Bi₂Ca₂Sr₂O (I4/mmm) was studied in r2SCAN+rVV10, where its avg. on-site spring constant k of Sr equals 62 N/m, its avg. on-site spring constant k of Ca equals 89 N/m, its avg. on-site spring constant k of Bi equals 78 N/m and its avg. on-site spring constant k of O equals 77 N/m.
Within r2SCAN+rVV10, Ba₃BAsS₇ (Pnma) is found to have an avg. on-site spring constant k of Ba of 61 N/m, an avg. on-site spring constant k of B of 291 N/m, an avg. on-site spring constant k of As of 342 N/m and an avg. on-site spring constant k of S of 132 N/m.
Co₁₆Ta₆Si₇ (Fm-3m) was studied in r²SCAN, where its avg. on-site spring constant k of Ta equals 169 N/m, its avg. on-site spring constant k of Co equals 225 N/m and its avg. on-site spring constant k of Si equals 231 N/m.
Dy₂OS₂ (P2₁/c) was studied in r²SCAN, where its avg. on-site spring constant k of Dy equals 175 N/m, its avg. on-site spring constant k of O equals 174 N/m and its avg. on-site spring constant k of S equals 113 N/m.
Within r2SCAN+U, ZrVF6 (Fm-3m) is found to have an avg. on-site spring constant k of Zr of 485 N/m, an avg. on-site spring constant k of V of 255 N/m and an avg. on-site spring constant k of F of 127 N/m.
KHTeOF₄ (P2₁) was studied in r²SCAN, where its avg. on-site spring constant k of K equals 39 N/m, its avg. on-site spring constant k of H equals 257 N/m, its avg. on-site spring constant k of Te equals 488 N/m, its avg. on-site spring constant k of O equals 426 N/m and its avg. on-site spring constant k of F equals 97 N/m.
ordered Mg₀.₅Cd₀.₅S (P-4m2) was studied in r²SCAN, where its avg. on-site spring constant k of Mg equals 109 N/m, its avg. on-site spring constant k of Cd equals 98 N/m and its avg. on-site spring constant k of S equals 126 N/m.
Au₃Y₃Sb₄ (I-43d) was studied in r²SCAN, where its avg. on-site spring constant k of Y equals 80 N/m, its avg. on-site spring constant k of Au equals 110 N/m and its avg. on-site spring constant k of Sb equals 113 N/m.